Task: estimate the r2SCAN on HSE06 geometries result for the $\mathrm{Ta_{Hf}}$-$\mathrm{H_{i}}$ complex in baddeleyite-type HfO$_2$ (charge +1, spin 1/2, about C1 symmetry, nucleus: Hf with 7 O at 2.04 to 2.24 Å, 3.41 Å from the atom with the most spin) (remark: this charge is never the stable one).
Answer: spin density integrated over the atom's Voronoi cell 0.005 electrons

Q: What does r2SCAN on HSE06 geometries give for the $\mathrm{B_{Si}}$-$\mathrm{Mg_{Si}}$ complex in 4H-SiC (4H polytype, charge +1, spin 1, on the quasi-cubic site of Si and the quasi-cubic site of Si, about C1 symmetry, nucleus: Si with 4 C at 1.87 to 1.90 Å, 1.87 Å from the atom with the most spin)?
A: The spin density integrated over the atom's Voronoi cell is 0.006 electrons.

Q: What does DD-PBE0 on HSE06 geometries give for the $\mathrm{Ta_{Zr}}$-$\mathrm{V_{O}}$ complex in monoclinic ZrO$_2$ (P2$_1$/c) (charge 0, spin 1/2, on the O site with 4 Zr at a mean 2.21 Å, about C1 symmetry, nucleus: Zr with 7 O at 2.05 to 2.27 Å, 3.42 Å from the atom with the most spin)?
A: The spin density integrated over the atom's Voronoi cell is 0.009 electrons.